Calculations on the Zn–vacancy complex (Zn(Ga)–Va(Ga)) in ZnGaInO₄ (P2/m, no. 10) (ordered-cation model, N↑ − N↓ equivalent to 4 μB at q = +2 and 3 μB at q = +1) with HSE06 + one-dimensional multiphonon theory (remark: the same atoms are lower as another defect; such values missed their lab check badly, and real capture can be far faster) yield a hole trapping cross-section at 300 K, direct multiphonon mechanism, trap charge +1 before capture of 8.1e-20 cm², a hole trapping cross-section at 150 K, direct multiphonon mechanism, trap charge +1 before capture of 1.1e-21 cm², a hole trapping cross-section at 450 K, direct multiphonon mechanism, trap charge +1 before capture of 6e-19 cm², a hole capture coefficient Cp at 300 K by direct multiphonon capture, initial charge state +1 of 6.6e-13 cm³/s and an Ea(σp) near 300 K, q = +1 before capture of 0.14 eV.

Calculations on the Mg–H complex (Mg(Al)–Hᵢ) in w-AlN (net magnetization 0 μB (q = 0), 1 μB (q = -1), metastable geometry for q = -1) with DD-r2SCAN + one-dimensional multiphonon theory with HSE06 coupling (remark: one charge is never the lowest (negative U); one vibration describes it poorly; such values missed their lab check badly, and real capture can be far faster) yield an electron-capture cross section of the 0 charge state at 300 K, direct multiphonon process of 5.3e-17 cm².

With HISS + one-dimensional multiphonon theory with HSE06 coupling, we obtain for the C–C complex (Cᵢ–Cᵢ) in 4H-SiC (total spin moment of 1 μB in the +1 charge state and 0 μB in the 0 charge state) (remark: from an extrapolated curve; such values missed their lab check badly, and real capture can be far faster) a hole trapping cross-section at 300 K, direct multiphonon mechanism, trap charge 0 before capture of 3.8e-16 cm².

With DD-r2SCAN + one-dimensional multiphonon theory with HSE06 coupling, we obtain for the Sn–C complex (Sn(Si)–Cᵢ) in c-Si (total spin moment of 0 μB in the 0 charge state and 1 μB in the -1 charge state) (remark: such values missed their lab check badly, and real capture can be far faster) an electron-capture cross section of the 0 charge state at 300 K, direct multiphonon process of 4.1e-14 cm².

With HISS + one-dimensional multiphonon theory with HSE06 coupling, we obtain for the N–Ta complex (N(O)–Ta(Hf)) in monoclinic HfO₂ (P2₁/c, no. 14) (O site type: 3 × Hf at mean 2.08 Å, spin polarization 1 μB at q = +3 and 0 μB at q = +2, metastable minimum used for q = +3) (remark: one charge is never the lowest (negative U); the pair isn't bound at some charges; the host also self-traps holes; the repulsion is overstated; such values missed their lab check badly, and real capture can be far faster) a hole trapping cross-section at 300 K, direct multiphonon mechanism, trap charge +2 before capture of 1.8e-20 cm².

Calculations on the P–Ga complex (P(N)–Gaᵢ) in wurtzite GaN (P6₃mc, no. 186) (total spin moment of 1 μB in the +2 charge state and 0 μB in the +1 charge state) with HISS + one-dimensional multiphonon theory with HSE06 coupling (remark: one charge is never the lowest (negative U); depends on where the coupling is taken; such values missed their lab check badly, and real capture can be far faster) yield a hole trapping cross-section at 300 K, direct multiphonon mechanism, trap charge +1 before capture of 2.7e-22 cm².

Calculations on substitutional vanadium on the Ga site in β-Ga₂O₃ (C2/m, no. 12) (Ga site type: 4 × O at mean 1.84 Å, spin polarization 0 μB at q = +2 and 1 μB at q = +1, metastable minimum used for q = +1) with HSE06 + one-dimensional multiphonon theory (remark: the host also self-traps holes; the repulsion is overstated; such values missed their lab check badly, and real capture can be far faster) yield a hole trapping cross-section at 300 K, direct multiphonon mechanism, trap charge +1 before capture of 9.8e-22 cm², a hole trapping cross-section at 150 K, direct multiphonon mechanism, trap charge +1 before capture of 2.3e-23 cm², a hole trapping cross-section at 450 K, direct multiphonon mechanism, trap charge +1 before capture of 7e-21 cm², a hole capture coefficient Cp at 300 K by direct multiphonon capture, initial charge state +1 of 5.9e-15 cm³/s and an Ea(σp) near 300 K, q = +1 before capture of 0.13 eV.

Calculations on substitutional Ir on the Zr site (Ir(Zr)) in m-ZrO₂ (total spin moment of 1 μB in the -4 charge state and 0 μB in the -5 charge state) with DD-r2SCAN + one-dimensional multiphonon theory with HSE06 coupling (remark: it has rearranged away from the named sites; one charge is never the lowest (negative U); other routes probably dominate; the repulsion is overstated; such values missed their lab check badly, and real capture can be far faster) yield an electron-capture cross section of the -4 charge state at 300 K, direct multiphonon process of 6.1e-23 cm².

Calculations on the B–vacancy complex (B(Si)–Va(N)) in beta-Si₃N₄ (P6₃/m, no. 176) (N site with Si coordination number 3 and average bond distance 1.73 Å, supercell moment 0 μB for charge +2, 1 μB for charge +1) with DD-r2SCAN + one-dimensional multiphonon theory with HSE06 coupling (remark: one charge is never the lowest (negative U); from an extrapolated curve; other routes probably dominate; such values missed their lab check badly, and real capture can be far faster) yield an electron-capture cross section of the +2 charge state at 300 K, direct multiphonon process of 3e-23 cm².

Calculations on substitutional As on the O site (As(O)) in cubic In₂O₃ (total spin moment of 1 μB in the +4 charge state and 0 μB in the +3 charge state) with HSE06 + one-dimensional multiphonon theory (remark: it has rearranged away from the named sites; one charge is never the lowest (negative U); from an extrapolated curve; such values missed their lab check badly, and real capture can be far faster) yield an electron-capture cross section of the +4 charge state at 300 K, direct multiphonon process of 5.5e-14 cm², an electron-capture cross section of the +4 charge state at 150 K, direct multiphonon process of 9.3e-14 cm², an electron-capture cross section of the +4 charge state at 450 K, direct multiphonon process of 3.9e-14 cm², a Cn (300 K, direct multiphonon capture, defect charge q = +4 before capture) of 1.4e-06 cm³/s and a local Arrhenius activation energy of the electron-capture cross-section σn at about 300 K, trap charge +4 before capture of -0.02 eV.

With r2SCAN + one-dimensional multiphonon theory with HSE06 coupling, we obtain for Pd on Ti's site in rutile TiO2 (P42/mnm) (net spin 1 μB at charge -1 and 2 μB at charge -2) (remark: a lower electronic state was found; depends on the cell's size; other routes probably dominate; such values missed their lab check badly, and real capture can be far faster) an electron-capture cross section of the -1 charge state at 300 K, direct multiphonon process of 3.8e-18 cm².

Calculations on a vacancy of Al in theta-Al2O3 (C2/m) (on the Al site with 4 O neighbours at a mean 1.77 Å, net spin 3 μB at charge +2 and 2 μB at charge +1) with DD-r2SCAN + one-dimensional multiphonon theory with HSE06 coupling (remark: the same atoms are lower as another defect; the spin is unsure; the repulsion is overstated; such values missed their lab check badly, and real capture can be far faster) yield a hole trapping cross-section at 300 K, direct multiphonon mechanism, trap charge +1 before capture of 8.1e-21 cm².